First-principles data

NaCO2Br (C2/m, No. 12)
functional: r²SCAN + spin-orbit coupling
spin-splitting energy ΔE (VB): 0.00 meV
spin-splitting parameter α of the valence band: 0.00 eV Å
spin splitting of the conduction band: 0.00 meV
linear spin-splitting coefficient of the conduction band: 0.00 eV Å

C12H8CdI2N4O (P21, No. 4)
functional: r²SCAN + spin-orbit coupling
spin-splitting energy ΔE (VB): 62 meV
spin splitting of the conduction band: 0.00 meV

Cu2GaAlO4 (P-3m1, No. 164)
functional: r²SCAN + spin-orbit coupling
spin-splitting energy ΔE (VB): 0.00 meV
spin-splitting parameter α of the valence band: 0.00 eV Å
spin splitting of the conduction band: 0.00 meV
linear spin-splitting coefficient of the conduction band: 0.00 eV Å

Rb2In2(Te4O10)(TeO3)2 (P-1)
functional: r²SCAN + spin-orbit coupling
spin-splitting energy ΔE (VB): 0.00 meV
spin-splitting parameter α of the valence band: 0.00 eV Å
spin splitting of the conduction band: 0.00 meV
linear spin-splitting coefficient of the conduction band: 0.00 eV Å

Tl2SeBr4Cl2 (I4/mmm)
functional: r²SCAN + spin-orbit coupling
spin-splitting energy ΔE (VB): 0.00 meV
spin-splitting parameter α of the valence band: 0.00 eV Å
spin splitting of the conduction band: 0.00 meV
linear spin-splitting coefficient of the conduction band: 0.00 eV Å

C8H14 (P21/c, No. 14)
functional: r²SCAN + spin-orbit coupling
spin-splitting energy ΔE (VB): 0.00 meV
spin-splitting parameter α of the valence band: 0.00 eV Å
spin splitting of the conduction band: 0.00 meV
linear spin-splitting coefficient of the conduction band: 0.00 eV Å

In4SnSe7 (Pmn21, No. 31)
functional: r²SCAN + spin-orbit coupling
spin-splitting energy ΔE (VB): 34 meV
spin-splitting parameter α of the valence band: 0.13 eV Å
spin splitting of the conduction band: 14 meV

Tl2ZrW3O12 (R-3m, No. 166)
functional: r²SCAN + spin-orbit coupling
spin-splitting energy ΔE (VB): 0.00 meV
spin-splitting parameter α of the valence band: 0.00 eV Å
spin splitting of the conduction band: 0.00 meV
linear spin-splitting coefficient of the conduction band: 0.00 eV Å